Computed values

| formula | symmetry | system | functional | remark | density of states within about 0.2 eV of the Fermi level [states/eV per atom] |
|---|---|---|---|---|---|
| MgCdTe2 | C2/m | (010) surface, 6.3 Å film | MS-B86bl | doubtful | 0.253 |